compound, symmetry, functional, result
KMn₅Cl₁₂ (potassium manganese chloride), P2₁/m, r²SCAN+U+rVV10, N_3d(E_F) of Mn in states/(eV·Mn atom) 0.11; N_3p(E_F) of Cl in states/(eV·Cl atom) 0.10
intermetallic Ba₃Ag₂Al₇, R-3m, DFT (r2SCAN), N_5d(E_F) of Ba in states/(eV·Ba atom) 0.50; N_4d(E_F) of Ag in states/(eV·Ag atom) 0.052; N_3p(E_F) of Al in states/(eV·Al atom) 0.39
Li2CdPb, F-43m, DFT (r2SCAN), N_4d(E_F) of Cd in states/(eV·Cd atom) 0.005; N_6s(E_F) of Pb in states/(eV·Pb atom) 0.034; N_6p(E_F) of Pb in states/(eV·Pb atom) 0.16
Sr₄MnRuO₈ (strontium manganese ruthenium oxide), P4/mmm, r²SCAN+U, N_4d(E_F) of Sr in states/(eV·Sr atom) 0.011; N_3d(E_F) of Mn in states/(eV·Mn atom) 0.15; N_4d(E_F) of Ru in states/(eV·Ru atom) 0.86; N_2p(E_F) of O in states/(eV·O atom) 0.067
intermetallic La₈PdAl₂, C2/m, DFT (r2SCAN), N_5d(E_F) of La in states/(eV·La atom) 0.84; N_4f(E_F) of La in states/(eV·La atom) 0.10; N_4d(E_F) of Pd in states/(eV·Pd atom) 0.20; N_3p(E_F) of Al in states/(eV·Al atom) 0.26
intermetallic Pd₂Au₂Zn, C2/m, DFT (r2SCAN), N_4d(E_F) of Pd in states/(eV·Pd atom) 0.28; N_5d(E_F) of Au in states/(eV·Au atom) 0.085; N_3d(E_F) of Zn in states/(eV·Zn atom) 0.005
Ba₈In₂P (barium indium phosphide), C2/m, DFT (r2SCAN), N_5d(E_F) of Ba in states/(eV·Ba atom) 0.24; N_5s(E_F) of In in states/(eV·In atom) 0.012; N_5p(E_F) of In in states/(eV·In atom) 0.39; N_3p(E_F) of P in states/(eV·P atom) 0.032
Ag4AuIn, C2/m, DFT (r2SCAN), N_4d(E_F) of Ag in states/(eV·Ag atom) 0.046; N_5d(E_F) of Au in states/(eV·Au atom) 0.070; N_5s(E_F) of In in states/(eV·In atom) 0.12; N_5p(E_F) of In in states/(eV·In atom) 0.53
intermetallic Ti₂RhAu, P4/mmm, DFT (r2SCAN), N_3d(E_F) of Ti in states/(eV·Ti atom) 0.96; N_4d(E_F) of Rh in states/(eV·Rh atom) 0.38; N_5d(E_F) of Au in states/(eV·Au atom) 0.14
Fe₃Ni₂O₂₄P₆Sn, R3, r²SCAN+U, N_3d(E_F) of Ni in states/(eV·Ni atom) 0.076; N_3d(E_F) of Fe in states/(eV·Fe atom) 0.23; N_5s(E_F) of Sn in states/(eV·Sn atom) 0.001; N_5p(E_F) of Sn in states/(eV·Sn atom) 0.003; N_3p(E_F) of P in states/(eV·P atom) 0.004; N_2p(E_F) of O in states/(eV·O atom) 0.36
intermetallic Hf₂ZrGa₂, P4/mbm, DFT (r2SCAN), N_5d(E_F) of Hf in states/(eV·Hf atom) 0.85; N_4d(E_F) of Zr in states/(eV·Zr atom) 1.08; N_4s(E_F) of Ga in states/(eV·Ga atom) 0.007; N_4p(E_F) of Ga in states/(eV·Ga atom) 0.20
intermetallic ScAl₂, Cmmm, DFT (r2SCAN), N_3d(E_F) of Sc in states/(eV·Sc atom) 0.74; N_3p(E_F) of Al in states/(eV·Al atom) 0.24
Mn₄TiS₈ (manganese titanium sulfide), R-3m, DFT (r2SCAN), N_3d(E_F) of Mn in states/(eV·Mn atom) 0.35; N_3d(E_F) of Ti in states/(eV·Ti atom) 1.18; N_3p(E_F) of S in states/(eV·S atom) 0.30
CuNi₃Se₄ (copper nickel selenide), P-4m2, DFT (r2SCAN), N_3d(E_F) of Cu in states/(eV·Cu atom) 0.32; N_3d(E_F) of Ni in states/(eV·Ni atom) 1.14; N_4p(E_F) of Se in states/(eV·Se atom) 0.62
HfPdGa, P-62c, DFT (r2SCAN), N_5d(E_F) of Hf in states/(eV·Hf atom) 0.59; N_4d(E_F) of Pd in states/(eV·Pd atom) 0.14; N_4s(E_F) of Ga in states/(eV·Ga atom) 0.024; N_4p(E_F) of Ga in states/(eV·Ga atom) 0.17
AgAl6, R-3m, DFT (r2SCAN), N_4d(E_F) of Ag in states/(eV·Ag atom) 0.047; N_3p(E_F) of Al in states/(eV·Al atom) 0.23